Q: What does DFT-r2SCAN give for an O atom (bonded to 3 In and 1 Zn at 2.01 to 2.23 Å) in amorphous In-Ga-Zn oxide (In:Ga:Zn = 2:1:1) (defect-free, quenched sample 7) (remark: such values missed their lab check; a learned potential made the glass)?
A: The ¹⁷O quadrupolar coupling constant C_Q is -1.77 MHz and the quadrupolar asymmetry parameter ηQ is 0.76.

Task: estimate the HSE06 on r2SCAN geometries result for an O atom (bonded to 2 Ga and 1 Zn at 1.81 to 1.99 Å) in reduced-density amorphous InGaZnO4 (ρ = 5.24 g cm⁻³) (no defects, quench #4) (remark: such values missed their lab check; a learned potential made the glass).
Answer: ¹⁷O quadrupolar coupling constant C_Q 5.13 MHz

Task: estimate the DFT-r2SCAN result for an O atom (bonded to 3 In; 2.74 Å from the defect) at an O vacancy holding one H (charge +1; as H on metal; the missing O was bonded to 3 In; nearest metals In at 2.0 Å, In at 2.3 Å, In at 2.4 Å, In at 3.1 Å and In at 3.6 Å) in non-crystalline In–Ga–Zn oxide with [In]:[Ga]:[Zn] = 10:1:1 (remark: such values missed their lab check; a learned potential made the glass).
Answer: ¹⁷O quadrupolar coupling constant C_Q 5.66 MHz and quadrupolar asymmetry parameter ηQ 0.58

Task: estimate the DFT-r2SCAN result for an O atom (bonded to 3 In and 1 Zn at 2.02 to 2.19 Å) in a-InZnO (In:Zn = 1:1) (no defects, quench #3) (remark: such values missed their lab check; a learned potential made the glass).
Answer: ¹⁷O quadrupolar coupling constant C_Q -3.02 MHz and quadrupolar asymmetry parameter ηQ 0.80

Task: estimate the DFT-r2SCAN result for an O atom (of a hydroxyl; neighbours Ga at 1.90 Å (which has 4 O), Ga at 1.93 Å (5 O); H at 0.997 Å; 1.0 Å from the defect) at an O vacancy holding two H (charge +2; as one H on metal and a hydroxyl; the missing O was bonded to 1 In and 3 Ga; nearest metals Ga at 1.9 Å, Ga at 2.2 Å, Ga at 2.3 Å, In at 2.5 Å and Ga at 3.6 Å) in amorphous In-Ga oxide (In:Ga = 1:5) (remark: such values missed their lab check; a learned potential made the glass).
Answer: ¹⁷O quadrupolar coupling constant C_Q 6.93 MHz and quadrupolar asymmetry parameter ηQ 0.48

Q: What does HSE06 on r2SCAN geometries give for an O atom (bonded to 2 Ga and 1 Zn; 3.13 Å from the defect) at interstitial H (charge -1; as H on metal; nearest metals Ga at 1.5 Å, Ga at 2.0 Å, Ga at 3.2 Å, Zn at 3.3 Å and Ga at 3.6 Å) in a-GaZnO (Ga:Zn = 5:1) (remark: such values missed their lab check; a learned potential made the glass; usually not the lowest form at this charge; includes a lasting rearrangement of the glass)?
A: The ¹⁷O quadrupolar coupling constant C_Q is 4.79 MHz.

Q: What does r2SCAN with semicore states give for an O atom (bonded to 2 In and 1 Ga at 1.87 to 2.15 Å) in amorphous In-Ga-Zn oxide (In:Ga:Zn = 2:2:1) (defect-free, quenched sample 8) (remark: such values missed their lab check; a learned potential made the glass)?
A: The ¹⁷O quadrupolar coupling constant C_Q is 4.92 MHz.

Q: What does LAK on r2SCAN geometries give for an O atom (bonded to 3 In at 2.04 to 2.17 Å) in non-crystalline In–Ga–Zn oxide with [In]:[Ga]:[Zn] = 4:1:1 (no defects, quench #3) (remark: such values missed their lab check; a learned potential made the glass; the sign means little, as η is near 1)?
A: The ¹⁷O quadrupolar coupling constant C_Q is -3.88 MHz.

Task: estimate the LAK on r2SCAN geometries result for an O atom (bonded to 2 In and 1 Zn; 3.58 Å from the defect) at an O vacancy holding one H (charge +1; as H on metal; the missing O was bonded to 3 In; nearest metals In at 1.8 Å, In at 2.1 Å, In at 3.5 Å, In at 3.6 Å and In at 3.6 Å) in amorphous In-Zn oxide (In:Zn = 2:1) (remark: such values missed their lab check; a learned potential made the glass; includes a lasting rearrangement of the glass).
Answer: ¹⁷O quadrupolar coupling constant C_Q 4.83 MHz

Q: What does HSE06 on r2SCAN geometries give for an O atom (bonded to 2 Ga and 1 Zn; 3.07 Å from the defect) (the higher in coupling of 2 such) at an O vacancy holding one H (charge +1; as H on metal; the missing O was bonded to 1 In and 2 Ga; nearest metals Ga at 1.8 Å, In at 2.2 Å, Ga at 2.9 Å, Ga at 3.4 Å and Ga at 3.6 Å) in non-crystalline In–Ga–Zn oxide with [In]:[Ga]:[Zn] = 2:3:1 (remark: such values missed their lab check; a learned potential made the glass; includes a lasting rearrangement of the glass)?
A: The ¹⁷O quadrupolar coupling constant C_Q is 5.95 MHz.

Task: estimate the DFT-r2SCAN result for an O atom (bonded to 1 Ga and 3 Zn; 3.57 Å from the defect) at an O vacancy holding one H (charge +1; as H on metal; the missing O was bonded to 1 In and 2 Zn; nearest metals Zn at 1.9 Å, In at 2.1 Å, Zn at 2.4 Å, Zn at 3.0 Å and Zn at 3.0 Å) in non-crystalline In–Ga–Zn oxide with [In]:[Ga]:[Zn] = 1:3:6 (remark: such values missed their lab check; a learned potential made the glass).
Answer: ¹⁷O quadrupolar coupling constant C_Q -2.10 MHz and quadrupolar asymmetry parameter ηQ 0.61

Q: What does LAK on r2SCAN geometries give for an O atom (bonded to 2 In and 2 Zn; 2.60 Å from the defect) at interstitial H (charge -1; as a hydroxyl; nearest metals Zn at 2.3 Å, Zn at 2.6 Å, Zn at 2.6 Å, In at 2.7 Å and Ga at 3.0 Å) in non-crystalline In–Ga–Zn oxide with [In]:[Ga]:[Zn] = 5:1:3 (remark: such values missed their lab check; a learned potential made the glass; it may ionize in a larger cell; metals trap two of the electrons, and in HSE06 such forms are almost never as stable as charge +1)?
A: The ¹⁷O quadrupolar coupling constant C_Q is 1.44 MHz.